According to binary-encounter-Bethe (BEB) theory on Hartree-Fock orbitals with an ωB97M-V threshold, gaseous Rh(C5Me5)(CO) (name: carbonyl(pentamethylcyclopentadienyl)rhodium) (remark: not checked against measurements; Hartree-Fock's electronic state may differ from DFT's; a ground state's spin is unsure) has a total cross section for ionization by electron impact at 50 eV of 29.9 Å², a total cross section for ionization by electron impact at 70 eV of 31.9 Å², a total cross section for ionization by electron impact at 100 eV of 31.4 Å², a total cross section for ionization by electron impact at 200 eV of 25.3 Å², a total cross section for ionization by electron impact at 500 eV of 15.0 Å² and a total cross section for ionization by electron impact at 1000 eV of 9.17 Å². At the binary-encounter-Bethe (BEB) theory on Hartree-Fock orbitals with an ωB97M-V threshold level, gaseous Cu(NH3) (name: amminecopper) (remark: not checked against measurements; Hartree-Fock's electronic state may differ from DFT's) shows a total cross section for ionization by electron impact at 50 eV of 6.69 Å², a total cross section for ionization by electron impact at 70 eV of 6.94 Å², a total cross section for ionization by electron impact at 100 eV of 6.83 Å², a total cross section for ionization by electron impact at 200 eV of 5.87 Å², a total cross section for ionization by electron impact at 500 eV of 3.91 Å² and a total cross section for ionization by electron impact at 1000 eV of 2.55 Å². According to binary-encounter-Bethe (BEB) theory on Hartree-Fock orbitals with an ωB97M-V threshold, gaseous TiCl2(NEtMe) (name: dichloro(ethylmethylamido)titanium) (remark: not checked against measurements; Hartree-Fock's electronic state may differ from DFT's) has a total cross section for ionization by electron impact at 50 eV of 17.9 Å², a total cross section for ionization by electron impact at 70 eV of 19.0 Å², a total cross section for ionization by electron impact at 100 eV of 18.6 Å², a total cross section for ionization by electron impact at 200 eV of 14.9 Å², a total cross section for ionization by electron impact at 500 eV of 8.75 Å² and a total cross section for ionization by electron impact at 1000 eV of 5.31 Å². According to binary-encounter-Bethe (BEB) theory on Hartree-Fock orbitals with an ωB97M-V threshold, gaseous PbMe (name: methyllead) (remark: not checked against measurements; too low, as an outer core shell is left out) has a total cross section for ionization by electron impact at 50 eV of 8.27 Å², a total cross section for ionization by electron impact at 70 eV of 8.04 Å², a total cross section for ionization by electron impact at 100 eV of 7.30 Å², a total cross section for ionization by electron impact at 200 eV of 5.28 Å², a total cross section for ionization by electron impact at 500 eV of 2.89 Å² and a total cross section for ionization by electron impact at 1000 eV of 1.71 Å². According to binary-encounter-Bethe (BEB) theory on Hartree-Fock orbitals with an ωB97M-V threshold, gaseous NbOBr (name: bromooxoniobium) (remark: not checked against measurements; Hartree-Fock's electronic state may differ from DFT's) has a total cross section for ionization by electron impact at 50 eV of 9.81 Å², a total cross section for ionization by electron impact at 70 eV of 10.2 Å², a total cross section for ionization by electron impact at 100 eV of 9.79 Å², a total cross section for ionization by electron impact at 200 eV of 7.71 Å², a total cross section for ionization by electron impact at 500 eV of 4.52 Å² and a total cross section for ionization by electron impact at 1000 eV of 2.74 Å². At the binary-encounter-Bethe (BEB) theory on Hartree-Fock orbitals with an ωB97M-V threshold level, gaseous Hf(NMe2)4 (name: tetrakis(dimethylamido)hafnium (TDMAH)) (remark: not checked against measurements; Hartree-Fock's electronic state may differ from DFT's) shows a total cross section for ionization by electron impact at 50 eV of 33.5 Å², a total cross section for ionization by electron impact at 70 eV of 35.7 Å², a total cross section for ionization by electron impact at 100 eV of 34.9 Å², a total cross section for ionization by electron impact at 200 eV of 27.8 Å², a total cross section for ionization by electron impact at 500 eV of 16.3 Å² and a total cross section for ionization by electron impact at 1000 eV of 9.91 Å². At the binary-encounter-Bethe (BEB) theory on Hartree-Fock orbitals with an ωB97M-V threshold level, gaseous Zr(OMe)3 (name: trimethoxozirconium) (remark: not checked against measurements; Hartree-Fock's electronic state may differ from DFT's) shows a total cross section for ionization by electron impact at 50 eV of 16.0 Å², a total cross section for ionization by electron impact at 70 eV of 17.4 Å², a total cross section for ionization by electron impact at 100 eV of 17.3 Å², a total cross section for ionization by electron impact at 200 eV of 14.2 Å², a total cross section for ionization by electron impact at 500 eV of 8.57 Å² and a total cross section for ionization by electron impact at 1000 eV of 5.25 Å². According to binary-encounter-Bethe (BEB) theory on Hartree-Fock orbitals with an ωB97M-V threshold, gaseous ReI (name: rhenium monoiodide) (remark: not checked against measurements; Hartree-Fock's electronic state may differ from DFT's; a ground state's spin is unsure) has a total cross section for ionization by electron impact at 50 eV of 11.0 Å², a total cross section for ionization by electron impact at 70 eV of 10.8 Å², a total cross section for ionization by electron impact at 100 eV of 9.97 Å², a total cross section for ionization by electron impact at 200 eV of 7.43 Å², a total cross section for ionization by electron impact at 500 eV of 4.18 Å² and a total cross section for ionization by electron impact at 1000 eV of 2.50 Å². At the binary-encounter-Bethe (BEB) theory on Hartree-Fock orbitals with an ωB97M-V threshold level, gaseous Cu(acac)(SMe2) (name: (acetylacetonato)(dimethyl sulfide)copper) (remark: not checked against measurements; its ionization threshold is unsure; Hartree-Fock's electronic state may differ from DFT's) shows a total cross section for ionization by electron impact at 50 eV of 22.5 Å², a total cross section for ionization by electron impact at 70 eV of 24.7 Å², a total cross section for ionization by electron impact at 100 eV of 25.0 Å², a total cross section for ionization by electron impact at 200 eV of 21.3 Å², a total cross section for ionization by electron impact at 500 eV of 13.3 Å² and a total cross section for ionization by electron impact at 1000 eV of 8.35 Å². At the binary-encounter-Bethe (BEB) theory on Hartree-Fock orbitals with an ωB97M-V threshold level, gaseous MoCl2(PMe3) (name: dichloro(trimethylphosphine)molybdenum) (remark: not checked against measurements; Hartree-Fock's electronic state may differ from DFT's) shows a total cross section for ionization by electron impact at 50 eV of 22.3 Å², a total cross section for ionization by electron impact at 70 eV of 23.3 Å², a total cross section for ionization by electron impact at 100 eV of 22.4 Å², a total cross section for ionization by electron impact at 200 eV of 17.5 Å², a total cross section for ionization by electron impact at 500 eV of 10.1 Å² and a total cross section for ionization by electron impact at 1000 eV of 6.10 Å². At the binary-encounter-Bethe (BEB) theory on Hartree-Fock orbitals with an ωB97M-V threshold level, gaseous SnF (name: tin monofluoride) (remark: not checked against measurements) shows a total cross section for ionization by electron impact at 50 eV of 4.98 Å², a total cross section for ionization by electron impact at 70 eV of 5.05 Å², a total cross section for ionization by electron impact at 100 eV of 4.80 Å², a total cross section for ionization by electron impact at 200 eV of 3.75 Å², a total cross section for ionization by electron impact at 500 eV of 2.21 Å² and a total cross section for ionization by electron impact at 1000 eV of 1.34 Å². At the binary-encounter-Bethe (BEB) theory on Hartree-Fock orbitals with an ωB97M-V threshold level, gaseous Mn(OAc) (name: (acetato)manganese) (remark: not checked against measurements; Hartree-Fock's electronic state may differ from DFT's) shows a total cross section for ionization by electron impact at 50 eV of 9.08 Å², a total cross section for ionization by electron impact at 70 eV of 9.89 Å², a total cross section for ionization by electron impact at 100 eV of 9.97 Å², a total cross section for ionization by electron impact at 200 eV of 8.49 Å², a total cross section for ionization by electron impact at 500 eV of 5.34 Å² and a total cross section for ionization by electron impact at 1000 eV of 3.35 Å². According to binary-encounter-Bethe (BEB) theory on Hartree-Fock orbitals with an ωB97M-V threshold, gaseous Mo(NtBu)(NMe2) (name: (tert-butylimido)(dimethylamido)molybdenum) (remark: not checked against measurements; Hartree-Fock's electronic state may differ from DFT's) has a total cross section for ionization by electron impact at 50 eV of 23.6 Å², a total cross section for ionization by electron impact at 70 eV of 25.1 Å², a total cross section for ionization by electron impact at 100 eV of 24.5 Å², a total cross section for ionization by electron impact at 200 eV of 19.6 Å², a total cross section for ionization by electron impact at 500 eV of 11.5 Å² and a total cross section for ionization by electron impact at 1000 eV of 7.00 Å². At the binary-encounter-Bethe (BEB) theory on Hartree-Fock orbitals with an ωB97M-V threshold level, gaseous Mo(iPrCp)2H (name: hydridobis(isopropylcyclopentadienyl)molybdenum) (remark: not checked against measurements; Hartree-Fock's electronic state may differ from DFT's) shows a total cross section for ionization by electron impact at 50 eV of 40.8 Å², a total cross section for ionization by electron impact at 70 eV of 43.0 Å², a total cross section for ionization by electron impact at 100 eV of 41.8 Å², a total cross section for ionization by electron impact at 200 eV of 33.0 Å², a total cross section for ionization by electron impact at 500 eV of 19.3 Å² and a total cross section for ionization by electron impact at 1000 eV of 11.7 Å². At the binary-encounter-Bethe (BEB) theory on Hartree-Fock orbitals with an ωB97M-V threshold level, gaseous SiMe3(NEt2) (name: (diethylamino)trimethylsilane) (remark: not checked against measurements) shows a total cross section for ionization by electron impact at 50 eV of 23.3 Å², a total cross section for ionization by electron impact at 70 eV of 24.7 Å², a total cross section for ionization by electron impact at 100 eV of 24.0 Å², a total cross section for ionization by electron impact at 200 eV of 19.0 Å², a total cross section for ionization by electron impact at 500 eV of 11.0 Å² and a total cross section for ionization by electron impact at 1000 eV of 6.66 Å². At the binary-encounter-Bethe (BEB) theory on Hartree-Fock orbitals with an ωB97M-V threshold level, gaseous Mo(CO)4(SMe2) (name: tetracarbonyl(dimethyl sulfide)molybdenum) (remark: not checked against measurements; Hartree-Fock's electronic state may differ from DFT's) shows a total cross section for ionization by electron impact at 50 eV of 22.7 Å², a total cross section for ionization by electron impact at 70 eV of 24.6 Å², a total cross section for ionization by electron impact at 100 eV of 24.5 Å², a total cross section for ionization by electron impact at 200 eV of 20.1 Å², a total cross section for ionization by electron impact at 500 eV of 12.2 Å² and a total cross section for ionization by electron impact at 1000 eV of 7.46 Å². According to binary-encounter-Bethe (BEB) theory on Hartree-Fock orbitals with an ωB97M-V threshold, gaseous InH2(NMe2) (name: (dimethylamido)dihydridoindium) (remark: not checked against measurements) has a total cross section for ionization by electron impact at 50 eV of 12.1 Å², a total cross section for ionization by electron impact at 70 eV of 12.9 Å², a total cross section for ionization by electron impact at 100 eV of 12.6 Å², a total cross section for ionization by electron impact at 200 eV of 10.1 Å², a total cross section for ionization by electron impact at 500 eV of 6.08 Å² and a total cross section for ionization by electron impact at 1000 eV of 3.74 Å². According to binary-encounter-Bethe (BEB) theory on Hartree-Fock orbitals with an ωB97M-V threshold, gaseous InMe(NMe2)2 (name: bis(dimethylamido)(methyl)indium) (remark: not checked against measurements) has a total cross section for ionization by electron impact at 50 eV of 21.3 Å², a total cross section for ionization by electron impact at 70 eV of 22.7 Å², a total cross section for ionization by electron impact at 100 eV of 22.3 Å², a total cross section for ionization by electron impact at 200 eV of 18.0 Å², a total cross section for ionization by electron impact at 500 eV of 10.7 Å² and a total cross section for ionization by electron impact at 1000 eV of 6.55 Å². According to binary-encounter-Bethe (BEB) theory on Hartree-Fock orbitals with an ωB97M-V threshold, gaseous MoF (name: molybdenum monofluoride) (remark: not checked against measurements; Hartree-Fock's electronic state may differ from DFT's) has a total cross section for ionization by electron impact at 50 eV of 5.80 Å², a total cross section for ionization by electron impact at 70 eV of 6.15 Å², a total cross section for ionization by electron impact at 100 eV of 6.09 Å², a total cross section for ionization by electron impact at 200 eV of 5.07 Å², a total cross section for ionization by electron impact at 500 eV of 3.13 Å² and a total cross section for ionization by electron impact at 1000 eV of 1.94 Å². According to binary-encounter-Bethe (BEB) theory on Hartree-Fock orbitals with an ωB97M-V threshold, gaseous Ni(CO)2(py) (name: dicarbonyl(pyridine)nickel) (remark: not checked against measurements; its ionization threshold is unsure; Hartree-Fock's electronic state may differ from DFT's) has a total cross section for ionization by electron impact at 50 eV of 16.9 Å², a total cross section for ionization by electron impact at 70 eV of 18.9 Å², a total cross section for ionization by electron impact at 100 eV of 19.4 Å², a total cross section for ionization by electron impact at 200 eV of 16.9 Å², a total cross section for ionization by electron impact at 500 eV of 10.8 Å² and a total cross section for ionization by electron impact at 1000 eV of 6.83 Å². At the binary-encounter-Bethe (BEB) theory on Hartree-Fock orbitals with an ωB97M-V threshold level, gaseous Cr(CO)2 (name: dicarbonylchromium) (remark: not checked against measurements; Hartree-Fock's electronic state may differ from DFT's; spin-contaminated) shows a total cross section for ionization by electron impact at 50 eV of 8.43 Å², a total cross section for ionization by electron impact at 70 eV of 9.22 Å², a total cross section for ionization by electron impact at 100 eV of 9.35 Å², a total cross section for ionization by electron impact at 200 eV of 8.02 Å², a total cross section for ionization by electron impact at 500 eV of 5.07 Å² and a total cross section for ionization by electron impact at 1000 eV of 3.17 Å². According to binary-encounter-Bethe (BEB) theory on Hartree-Fock orbitals with an ωB97M-V threshold, gaseous Al(OAc)2 (name: bis(acetato)aluminium) (remark: not checked against measurements) has a total cross section for ionization by electron impact at 50 eV of 14.0 Å², a total cross section for ionization by electron impact at 70 eV of 15.4 Å², a total cross section for ionization by electron impact at 100 eV of 15.6 Å², a total cross section for ionization by electron impact at 200 eV of 13.0 Å², a total cross section for ionization by electron impact at 500 eV of 7.97 Å² and a total cross section for ionization by electron impact at 1000 eV of 4.92 Å². According to binary-encounter-Bethe (BEB) theory on Hartree-Fock orbitals with an ωB97M-V threshold, gaseous Si(nPr) (name: propylsilicon) (remark: not checked against measurements) has a total cross section for ionization by electron impact at 50 eV of 12.0 Å², a total cross section for ionization by electron impact at 70 eV of 12.3 Å², a total cross section for ionization by electron impact at 100 eV of 11.6 Å², a total cross section for ionization by electron impact at 200 eV of 8.77 Å², a total cross section for ionization by electron impact at 500 eV of 4.98 Å² and a total cross section for ionization by electron impact at 1000 eV of 2.98 Å². According to binary-encounter-Bethe (BEB) theory on Hartree-Fock orbitals with an ωB97M-V threshold, gaseous InMe(NH3) (name: ammine(methyl)indium) (remark: not checked against measurements) has a total cross section for ionization by electron impact at 50 eV of 10.8 Å², a total cross section for ionization by electron impact at 70 eV of 11.2 Å², a total cross section for ionization by electron impact at 100 eV of 10.8 Å², a total cross section for ionization by electron impact at 200 eV of 8.54 Å², a total cross section for ionization by electron impact at 500 eV of 5.10 Å² and a total cross section for ionization by electron impact at 1000 eV of 3.13 Å².